Simulation summary

At the HSE06 level, hexagonal HfAgZn (P-6m2) shows a calculated band gap Eg of 0.00 eV. According to HSEsol, orthorhombic LaIrPt (Imma) has a calculated band gap Eg of 0.00 eV. According to r2SCAN, rhombohedral MgZn2In2O6 (R3m) ((11-20) plane strained biaxially by -2%) has a calculated band gap Eg of 1.57 eV. At the mTASK level, Cd2Zn3S2Se3 (R3m) (+2% biaxial strain in the (11-20) plane) shows a calculated band gap Eg of 2.21 eV. At the B3LYP level, tetragonal In3GaN4 (I-42m) shows a calculated band gap Eg of 1.29 eV. As measured, HfB (phase not stated) has a band gap of 0 eV (a metal, no gap). At the HSE03 level, orthorhombic HfB (Cmcm) shows a calculated band gap Eg of 0.00 eV. According to WC, rhombohedral Lu2RuNi3 (R-3m) ((10-10) plane strained biaxially by -2.4%) has a calculated band gap Eg of 0.00 eV. At the DD-r2SCANH level, monoclinic Mg2Cd2Zn2Se5S (C2) shows a calculated band gap Eg of 2.96 eV. According to HSE06, orthorhombic Y3Au3Ag3Al2Ga (Imm2) ([001] axis strained uniaxially by +2.4%) has a calculated band gap Eg of 0.00 eV. At the r2SCAN+rVV10 level, monoclinic CoAsS4 (C2/m) shows a calculated band gap Eg of 0.53 eV. Experimentally, unstrained ZnO (P63mc) has a band gap of 3.2 eV (300 K). At the DD-r2SCANH level, wurtzite ZnO ((10-10) plane strained biaxially by +0.8%) shows a calculated band gap Eg of 2.69 eV. According to r2SCAN, Zr2Zn2GaSn (P-6m2) has a calculated band gap Eg of 0.00 eV. At the HSE06 level, TiAuIn (F-43m) (+1% biaxial strain in the (001) plane) shows a calculated band gap Eg of 0.66 eV. At the PBEsol level, trigonal Zn2Hg2SeTe3 (P3m1) ((10-10) plane strained biaxially by -1.6%) shows a calculated band gap Eg of 0.00 eV. According to HSE06, ScCo2BSi (I4mm) has a calculated band gap Eg of 0.00 eV. At the HISS level, monoclinic Cu2HgSnS2Se2 (C2) shows a calculated band gap Eg of 1.12 eV. At the PBEsol level, trigonal MoW2AlN4 (P3m1) shows a calculated band gap Eg of 0.00 eV. According to HISS, VTi3C4 (Cmmm) has a calculated band gap Eg of 0.00 eV. At the HSE12s level, hexagonal AgNi2Cu3 (P6/mmm) shows a calculated band gap Eg of 0.00 eV. As measured, Ga2O3 (phase not stated) has a band gap of 4.8 eV (native surface oxide on Ga). According to HSE06, Ga2O3 (R3m) (on the lattice of Al2O3) has a calculated band gap Eg of 5.09 eV. According to HSE06, hexagonal MoRu7 (P-6m2) has a calculated band gap Eg of 0.00 eV. At the HSE06 level, monoclinic CaZrP2O8 (C2/m) shows a calculated band gap Eg of 5.56 eV. At the r2SCAN+SOC level, tetragonal TiVGe (I4/mmm) (+1% uniaxial deformation along [100], cell otherwise fixed) shows a calculated band gap Eg of 0.00 eV. According to HSE06, tetragonal InGaAl2Sb4 (P-4m2) has a calculated band gap Eg of 1.14 eV.